a-InGaZnO4 cooled at a rate of 3 × 10¹² K/s, O atom (bonded to 1 In, 1 Ga and 2 Zn; 3.66 Å from the defect) at interstitial H (charge +1; as a hydroxyl; nearest metals In at 2.6 Å, In at 2.6 Å, In at 2.6 Å, Zn at 2.7 Å and Zn at 3.0 Å) | LAK on r²SCAN geometries (remark: such values missed their lab check; a learned potential made the glass) | oxygen-17 quadrupolar coupling C_Q: 2.84 MHz
non-crystalline Ga-Zn oxide of metal composition Ga:Zn = 1:2, O atom (bonded to 1 Ga and 2 Zn; 3.05 Å from the defect) at an O vacancy holding one H (charge +1; as H on metal; the missing O was bonded to 1 Ga and 2 Zn; nearest metals Ga at 1.8 Å, Zn at 1.9 Å, Zn at 2.6 Å, Zn at 3.4 Å and Ga at 3.4 Å) | HSE06 on r²SCAN geometries (remark: such values missed their lab check; a learned potential made the glass) | oxygen-17 quadrupolar coupling C_Q: -4.29 MHz
amorphous InGaZnO_x (In/Ga/Zn molar ratio 2/3/1), O atom (bonded to 2 In and 1 Ga; 3.36 Å from the defect) at an O vacancy (charge 0; the missing O was bonded to 2 In and 2 Ga; nearest metals Ga at 1.6 Å, In at 2.0 Å, In at 2.2 Å, Ga at 2.2 Å and Zn at 3.5 Å) | LAK on r²SCAN geometries (remark: such values missed their lab check; a learned potential made the glass) | oxygen-17 quadrupolar coupling C_Q: 4.42 MHz
amorphous In-Zn oxide (In:Zn = 5:1), O atom (bonded to 3 In; 2.99 Å from the defect) at interstitial H (charge -1; as H on metal; nearest metals In at 1.8 Å, In at 2.3 Å, In at 2.4 Å, In at 3.6 Å and In at 3.7 Å) | HSE06 on r²SCAN geometries (remark: such values missed their lab check; a learned potential made the glass; usually not the lowest form at this charge; includes a lasting rearrangement of the glass) | oxygen-17 quadrupolar coupling C_Q: 4.59 MHz